DFT results

amorphous Te-Ge-As (14 at.% Ge and 8 at.% As, balance Te) by r2SCAN+rVV10 (remark: a learned potential made the glass) -> specific heat capacity in the harmonic approximation at 100 K 0.176 J/g·K, specific heat capacity in the harmonic approximation at 150 K 0.195 J/g·K, specific heat capacity in the harmonic approximation at 200 K 0.203 J/g·K, specific heat capacity in the harmonic approximation at 250 K 0.207 J/g·K, specific heat capacity in the harmonic approximation at 300 K 0.210 J/g·K, specific heat capacity in the harmonic approximation at 400 K 0.212 J/g·K
amorphous Si-N-H-O (21 at.% N, 8 at.% H and 7 at.% O, balance Si, 2.140 g/cm3) by r2SCAN+rVV10 (remark: a learned potential made the glass) -> Born effective charge averaged over H atoms -0.47 e, Born effective charge averaged over N atoms -3.06 e, Born effective charge averaged over O atoms -2.36 e, Born effective charge averaged over Si atoms 1.30 e